{"formula": "ScZrZn2", "sg": "Fm-3m", "xc": "DFT-LDA", "density of states within about 0.2 eV of the Fermi level [states/eV per atom]": 0.959, "mean Fermi velocity [10⁵ m/s]": 2.479}
{"formula": "HfTiMoNi", "sg": "P4mm, No. 99", "xc": "WC", "density of states within about 0.2 eV of the Fermi level [states/eV per atom]": 0.877, "mean Fermi velocity [10⁵ m/s]": 3.262}
{"formula": "FeAu₅", "sg": "Cmmm, No. 65", "case": "on the lattice of PdAu5", "xc": "WC", "density of states within about 0.2 eV of the Fermi level [states/eV per atom]": 0.865, "spin polarisation near the Fermi level [%]": -67.18, "largest spin moment on one atom [μB]": 3.194}
{"formula": "Mn2B2Si", "sg": "Cmmm", "case": "-2.4% biaxial strain in the (001) plane, other dimensions held", "xc": "SCAN+rVV10", "density of states within about 0.2 eV of the Fermi level [states/eV per atom]": 0.284, "energy relative to the unstrained cell [meV/atom]": 26.36, "mean in-plane stress, positive in tension [GPa]": -20.70}
{"formula": "Zr₅C", "sg": "R3̄m, No. 166", "xc": "GGA-PBEsol", "density of states within about 0.2 eV of the Fermi level [states/eV per atom]": 1.028, "shear modulus (Hill average) [GPa]": 44.08, "Young's modulus (Hill average) [GPa]": 116.4, "elastic constant C11 [GPa]": 211.1, "elastic constant C12 [GPa]": 73.70, "elastic constant C13 [GPa]": 56.28}
{"formula": "Ti2RhPtZn2", "sg": "P-6m2", "xc": "rev-vdW-DF2", "density of states within about 0.2 eV of the Fermi level [states/eV per atom]": 0.879}
{"formula": "La₃AuAl₃Si₂", "sg": "P6̄2m, No. 189", "xc": "DFT-LDA", "density of states within about 0.2 eV of the Fermi level [states/eV per atom]": 0.466}
{"formula": "Hf₂TiAlC₄", "sg": "Pmmm, No. 47", "xc": "GGA-PBEsol", "density of states within about 0.2 eV of the Fermi level [states/eV per atom]": 0.322, "shear modulus (Hill average) [GPa]": 146.8, "Young's modulus (Hill average) [GPa]": 362.4, "Poisson's ratio (Hill average)": 0.234, "longitudinal speed of sound in a polycrystal [km/s]": 6.895, "transverse speed of sound in a polycrystal [km/s]": 4.061}
{"formula": "NbMo4", "sg": "R-3m", "xc": "WC", "density of states within about 0.2 eV of the Fermi level [states/eV per atom]": 0.522}
{"formula": "Lu3N2", "sg": "P-3m1", "case": "on the lattice of Sc3N2", "xc": "GGA-PBEsol", "density of states within about 0.2 eV of the Fermi level [states/eV per atom]": 0.236, "Drude plasma energy (mean over directions) [eV]": 3.942, "Drude plasma energy (in the basal plane) [eV]": 4.584, "Drude plasma energy (along c) [eV]": 2.141, "resistivity times mean free path, ρλ (mean over directions) [10⁻¹⁶ Ω m²]": 19.04, "resistivity times mean free path, ρλ (in the basal plane) [10⁻¹⁶ Ω m²]": 14.04}
{"formula": "Ir₂Si", "sg": "Fm3̄m, No. 225", "xc": "LAK", "density of states within about 0.2 eV of the Fermi level [states/eV per atom]": 0.800, "mean Fermi velocity [10⁵ m/s]": 6.639}
{"formula": "AuAg₃In₂", "sg": "Amm2, No. 38", "xc": "DFT-LDA", "density of states within about 0.2 eV of the Fermi level [states/eV per atom]": 0.301}
{"formula": "Y₂Ni₂Te", "sg": "P6̄m2, No. 187", "case": "+2% biaxial strain in the (0001) plane, other dimensions held", "xc": "revTPSS", "density of states within about 0.2 eV of the Fermi level [states/eV per atom]": 1.177}
{"formula": "NbAs", "sg": "R3m", "case": "on the lattice of ZrAs", "xc": "DFT-LDA", "density of states within about 0.2 eV of the Fermi level [states/eV per atom]": 1.014, "mean Fermi velocity [10⁵ m/s]": 2.993}
{"formula": "Zr₄NiSn", "sg": "I422, No. 97", "case": "on the lattice of Zr4NiGe", "xc": "GGA-PBEsol", "density of states within about 0.2 eV of the Fermi level [states/eV per atom]": 1.078, "Drude plasma energy (mean over directions) [eV]": 2.677, "Drude plasma energy (in the basal plane) [eV]": 2.451, "Drude plasma energy (along c) [eV]": 3.079, "resistivity times mean free path, ρλ (mean over directions) [10⁻¹⁶ Ω m²]": 17.97, "resistivity times mean free path, ρλ (in the basal plane) [10⁻¹⁶ Ω m²]": 20.15}
{"formula": "WNi₄", "sg": "I4/mmm, No. 139", "xc": "DFT-LDA", "density of states within about 0.2 eV of the Fermi level [states/eV per atom]": 1.585, "spin polarisation near the Fermi level [%]": -41.60, "largest spin moment on one atom [μB]": 0.350}